Formula & Symmetry & Theory & Remark & Formation energy [eV/atom] \\
\hline
Ag2MgCa3 & P4/mmm & hybrid DFT (HSE06) & doubtful: it includes the strain energy of another functional's geometry & -0.2 \\
MnZrGe2 & P4/nmm & PET-OMat-S (machine-learned potential) & - & -0.5 \\
ZnCuIr2 & P4mm & PET-OMAD-S (machine-learned potential) & - & 0.0 \\
Th2NSbO & I-4m2 & DFT-PBEsol & - & -2.3 \\